formula	system	theory	remark	result
amorphous SiO₂ with a surface OH density of 4.1 nm⁻²	surface O atom (bonded to Si, and to S of the adsorbate; 2.3 Å below the adsorbate-free surface's top heavy atom) beside adsorbed atomic S, coverage 0.69 per nm²	HSE06 ΔSCF on r²SCAN+rVV10 geometries	its lab check passed, but had no case like this; one small patch, and a learned potential made the glass; the surface is metastable, as it has a lower form; a bond of the surface opens	O 1s BE (vs. E_vac of the adsorbate-free surface, one-point calibration to experiment) 538.45 eV; O 1s CLS relative to the substrate component 0.28 eV
am-Al₂O₃ with a surface F concentration of 7.2 at./nm²	O atom (bonded to H and C; donating an H bond to F) of intact adsorbed HCOOH, coverage 0.90 per nm²	r²SCAN ΔSCF on r²SCAN+rVV10 geometries	its lab check passed, but had no case like this; one small patch, and a learned potential made the glass; the surface is metastable, as it has a lower form; less sure, as electrons probably drifted into a level that the hole pulls down	O 1s BE (vs. E_vac of the adsorbate-free surface, one-point calibration to experiment) 541.40 eV; O 1s CLS relative to the substrate component 3.68 eV; final-state relaxation term in BE(O 1s) − BE(substrate O 1s) 1.17 eV
surface-hydroxylated m-HfO₂(001) (7.6 OH_br/nm²)	surface O atom (bonded to H and 2 Hf; level with the surface's top heavy atom; one of 4 alike)	HSE06 ΔSCF on r²SCAN+rVV10 geometries	its lab check passed, but had no case like this	O 1s binding energy (referenced to the vacuum level, calibrated to one measured line) 536.46 eV; O 1s CLS relative to the substrate component 1.15 eV